Task: estimate the DFT (PBEsol) result for P42/nmc tetragonal Hf0.5Zr0.5O2, Al on 6.25% of cation sites, compensating O vacancies on 1.56% of O sites (polar-phase (111) in-plane lattice, ε∥ = -3%, this phase in its lowest-energy epitaxial orientation, single quasirandom Hf15Zr15Al2O63 supercell) (remark: the same calculation in r2SCAN+rVV10 missed its lab check; the tetragonal cell is distorted, and is tetragonal only on average).
Answer: energy relative to the antipolar Pbca film -48.6 meV per formula unit

Task: estimate the DFT-LDA result for tetragonal P42/nmc Hf0.5Zr0.5O2 with Ge substituting 6.25% of the cations (polar-phase (111) in-plane lattice, ε∥ = -3%, this phase in its lowest-energy epitaxial orientation, single quasirandom Hf15Zr15Ge2O64 supercell) (remark: the same calculation in r2SCAN+rVV10 missed its lab check; the tetragonal cell is distorted, and is tetragonal only on average).
Answer: energy relative to the antipolar Pbca film -35.0 meV per formula unit